Simulation summary

DFT-PBEsol run on WC in P-6m2, Ru randomly substituted for W, 2.9 defects per 100 lattice sites, i.e. 6% of the W sublattice finished: typical distance from Ru to the nearest Ru = 5.17 Å, typical distance from Ru to the nearest W = 2.82 Å, typical distance from Ru to the nearest C = 2.18 Å, typical distance from W to the nearest W = 2.82 Å, typical distance from W to the nearest C = 2.18 Å, typical distance from C to the nearest C = 2.81 Å